HfTiO₄ (space group P-1, triclinic) by r²SCANh, of the electrons alone, at long wavelengths => birefringence 0.127, refr. index 2.241; vs measured: HfTiO4 (orthorhombic, Pbcn): refractive index = 2.08 (film, at 550 nm, as deposited, XPS Hf:Ti 0.48:0.52)
Pa3Ir3Sb4 (space group I-43d) by r²SCAN, of the electrons alone, at long wavelengths => birefringence 0.000, refr. index 5.451
RbSc2TaO6 (space group R-3) by PBE0, of the electrons alone, at long wavelengths => birefringence 0.332, refr. index 1.723
HfWO5 (space group P-1) by r²SCANh, of the electrons alone, at long wavelengths => birefringence 0.170, refr. index 2.164
Li₂MgAlBTe₅ (space group C222₁, orthorhombic) by B3LYP, of the electrons alone, at long wavelengths => birefringence 0.093, refr. index 2.384
LiNbO₂F₂ (space group P2₁, monoclinic) by r²SCANh, of the electrons alone, at long wavelengths => birefringence 0.453, refr. index 1.867
Ba₂HfO₄ (space group I4/mmm, tetragonal) by r²SCAN, of the electrons alone, at long wavelengths => birefringence 0.026, refr. index 2.018
BeCl2 (space group I-43m) by PBE0, of the electrons alone, at long wavelengths => birefringence 0.000, refr. index 1.513; vs measured: BeCl2 (phase not stated): refractive index = 1.719 (293 K)